Computed values

When CaNiO$_{3}$ [P6$_{3}$22, #182] is calculated with r2SCAN+U, the density ρ is 4.00 g/cm³ and the energy relative to competing phases is 8 meV per atom. We ran r2SCAN meta-GGA on Ni$_{12}$Sn$_{3}$Te$_{2}$ [I4mm, #107] and found that its density ρ is 9.26 g/cm³, its energy relative to competing phases is 23 meV per atom and its cohesive energy is 4.26 eV atom⁻¹. We ran optB86b-vdW on ZrSe$_{2}$ [P6$_{3}$/mmc, #194] and found that its density ρ is 5.00 g/cm³. Experimentally, ZrSe2 (hexagonal, P-3m1) has a density of 5.48 g/cm³. When Ba2CoMnO6 [C2/m] is calculated with r2SCAN+U, the density ρ is 5.94 g/cm³ and the energy relative to competing phases is 4 meV per atom. We ran r2SCAN meta-GGA on Fe2TbSi2 [I4/mmm, tetragonal] and found that its density ρ is 6.94 g/cm³, its energy relative to competing phases is -32 meV per atom and its N(E$_{F}$) is 0.27 per eV per atom. When ZnAsO$_{2}$Cl [P4mm, #99] is calculated with r2SCAN+D4, the density ρ is 4.44 g/cm³ and the energy relative to competing phases is 178 meV per atom. We ran r2SCAN+rVV10 on Pt5Th4Ba [Cmcm, orthorhombic] and found that its density ρ is 13.43 g/cm³, its energy relative to competing phases is 3 meV per atom, its cohesive energy is 7.04 eV atom⁻¹ and its N(E$_{F}$) is 0.69 per eV per atom. We ran r2SCAN meta-GGA on Mg$_{2}$NiSi [P6$_{3}$/mmc, #194] and found that its density ρ is 3.60 g/cm³, its cohesive energy is 3.46 eV atom⁻¹ and its N(E$_{F}$) is 0.356 per eV per atom.